First-principles data

low-density non-crystalline InGaZnO4 (mass density 5.24 g/cm³), Ga atom (neighbours O at 1.83, 1.84 and 1.89 Å; H at 1.59 Å; nearest metal Zn at 3.09 Å; 1.59 Å from the defect) at an O vacancy holding one H (charge -1; as H on metal; the missing O was bonded to 2 In, 1 Ga and 1 Zn; nearest metals Zn at 1.8 Å, Ga at 1.9 Å, In at 2.0 Å, In at 2.6 Å and In at 3.8 Å) | LAK ΔSCF on r²SCAN geometries (remark: not checked against measurements; a learned potential made the glass; it may ionize in a larger cell; metals trap two of the electrons, and in HSE06 such forms are almost never as stable as charge +1; without the cell's charged background, about 0.2 eV higher per unit of positive charge) | core-level Ga 2p binding-energy shift (relative to its element's mean in the defect-free film) -0.22 eV